When In6As5N [P31m, No. 157] ((0001) in-plane biaxial strain of -2.4%) is calculated with GFN1-xTB (tight binding), the energy relative to the unstrained cell is 8.406 meV/atom and the mean in-plane stress, positive in tension is -2.208 GPa.
When zirconium silicon sulfide [P4/nmm, No. 129] ((001) in-plane biaxial strain of -0.5%) is calculated with DFT-LDA, the energy relative to the unstrained cell is 0.941 meV/atom and the mean in-plane stress, positive in tension is -1.615 GPa.
We ran GFN1-xTB (tight binding) on Sn3Ge3Si2 [Pmm2] (+2% uniaxial strain along [010]) and found that its energy relative to the unstrained cell is 2.277 meV/atom and its uniaxial stress, positive in tension is 1.361 GPa.
When CdZnSeTe [R3m] (+0.8% biaxial strain in the (0001) plane) is calculated with Stillinger-Weber (force field), the energy relative to the unstrained cell is 1.063 meV/atom and the mean in-plane stress, positive in tension is 0.765 GPa.
When boron nitride [P-6m2, No. 187] ((0001) in-plane biaxial strain of +1.6%) is calculated with GFN1-xTB (tight binding), the energy relative to the unstrained cell is 15.17 meV/atom and the mean in-plane stress, positive in tension is 15.83 GPa.
When HfTi3O8 [P2] (-2% uniaxial strain along [001]) is calculated with GGA-PBEsol, the energy relative to the unstrained cell is 3.395 meV/atom and the uniaxial stress, positive in tension is -4.892 GPa.
When NbZr3Hf2N6 [P3m1, No. 156] (+2.4% [1-100]/[0001] shear strain) is calculated with PET-OMat-S (machine-learned potential), the energy relative to the unstrained cell is 2.347 meV/atom and the shear stress is 2.678 GPa.
When delafossite CuScO2 [R-3m, No. 166] (+2.25% [11-20]/[1-100] shear strain) is calculated with PBEsol+D3(BJ)-ATM, the energy relative to the unstrained cell is 1.458 meV/atom and the shear stress is 1.687 GPa.
We ran PET-MAD-S 1.6 (machine-learned potential) on Sn4GeS3Te2 [Cm] (+1.5% uniaxial strain along [010]) (remark: doubtful: it relaxed to a cell whose proportions differ from the given one's by over 8%) and found that its energy relative to the unstrained cell is 0.887 meV/atom and its uniaxial stress, positive in tension is 0.672 GPa.
We ran PET-MAD-S 1.6 (machine-learned potential) on Ru9Pt [P-6m2] (-0.5% biaxial strain in the (10-10) plane) and found that its energy relative to the unstrained cell is 1.180 meV/atom and its mean in-plane stress, positive in tension is -2.747 GPa.
We ran r²SCAN on Ni2FeGe [P4/mmm, No. 123] ((001) in-plane biaxial strain of +2%) (remark: not the ground state; doubtful) and found that its energy relative to the unstrained cell is 6.459 meV/atom and its mean in-plane stress, positive in tension is 4.346 GPa.
When 2H-tin disulfide [P-3m1, No. 164] ((0001) in-plane biaxial strain of +2%) is calculated with PBE+D3(BJ), the energy relative to the unstrained cell is 7.844 meV/atom and the mean in-plane stress, positive in tension is 2.722 GPa.
We ran GGA-PBE on TiZrHf2O8 [P-42m, No. 111] (uniaxial [100] strain of +1.6%, laterally clamped) and found that its energy relative to the unstrained cell is 2.756 meV/atom and its uniaxial stress, positive in tension is 5.115 GPa.
When LaAlH6 [R-3m] (+1% biaxial strain in the (0001) plane) is calculated with GGA-PBE, the energy relative to the unstrained cell is 0.869 meV/atom and the mean in-plane stress, positive in tension is 1.387 GPa.
When a two-dimensional (2D) nanosheet of BO2N (uniaxial strain εyy = -0.5%, y in-plane and ⊥ shortest lattice vector) is calculated with GGA-PBEsol, the energy relative to the unstrained cell is 0.293 meV/atom and the uniaxial stress, positive in tension is -0.707 N/m.
When WMoN2 [P3m1] (+3% biaxial strain in the (10-10) plane) is calculated with PET-OMAD-S (machine-learned potential), the energy relative to the unstrained cell is 28.02 meV/atom and the mean in-plane stress, positive in tension is 14.11 GPa.
When MgAlCH [P4/mmm, No. 123] (-1.5% [110] uniaxial strain) is calculated with SevenNet-0 (machine-learned potential) (remark: doubtful: it relaxed to a cell whose proportions differ from the given one's by over 8%), the energy relative to the unstrained cell is 2.088 meV/atom and the uniaxial stress, positive in tension is -4.748 GPa.
We ran GGA-PBE on CdSnTe2 [Cmmm] (+1.5% shear strain between [010] and [001]) and found that its energy relative to the unstrained cell is 0.331 meV/atom and its shear stress is 0.231 GPa.
When Al2InSc3N6 [Cm, No. 8] ((001) in-plane biaxial strain of -0.75%) is calculated with SevenNet-l3i5 (machine-learned potential), the energy relative to the unstrained cell is 1.621 meV/atom and the mean in-plane stress, positive in tension is -3.232 GPa.
When cubic silver oxide [Pn-3m, No. 224] ((110) in-plane biaxial strain of +1.6%) is calculated with r²SCAN, the energy relative to the unstrained cell is 0.015 meV/atom and the mean in-plane stress, positive in tension is 0.055 GPa.
We ran Stillinger-Weber (force field) on HgCdSeTe [Pmm2] (-3% biaxial strain in the (010) plane) and found that its energy relative to the unstrained cell is 14.45 meV/atom and its mean in-plane stress, positive in tension is -2.518 GPa.
When FeSi-type ruthenium monosilicide [P213, No. 198] (+1.5% biaxial strain in (110), no Poisson relaxation) is calculated with GGA-PBE, the energy relative to the unstrained cell is 8.699 meV/atom and the mean in-plane stress, positive in tension is 6.750 GPa.
When Ni6PtFe [P4/mmm, No. 123] ((001) in-plane biaxial strain of +3%) is calculated with EAM (force field), the energy relative to the unstrained cell is 7.385 meV/atom and the mean in-plane stress, positive in tension is 2.961 GPa.
When W3NbS8 [P-6m2, No. 187] ((0001) in-plane biaxial strain of -1.2%) is calculated with PBE+D3(BJ), the energy relative to the unstrained cell is 4.862 meV/atom and the mean in-plane stress, positive in tension is -3.587 GPa.